First-principles data

Crystal  Case  Theory  Remark  log10(R_Ru(0001)/R_HfO₂) for uptake at 150 °C  log10(R_Ru(0001)/R_HfO₂) for uptake at 250 °C  log10(R_Ru(0001)/R_HfO₂) for uptake at 350 °C
bare Ru(0001) versus amorphous HfO2 with 6.7 OH per nm²  initial uptake of (cyclopentadienyl)tris(dimethylamido)hafnium after the inhibitor 3-hexyne (100 Pa; a full layer wherever it stays), precursor at 10 Pa  transition-state theory on rev-vdW-DF2//r²SCAN+rVV10 (no better than guessing on published processes)  this method missed its lab check on sticking probabilities; first steps on ideal surfaces, not a film's selectivity; one patch of a glass that a learned potential made; this approach missed its lab check on selectivity; uptake on Ru(0001) is rough  -24.5  -21.9  -19.7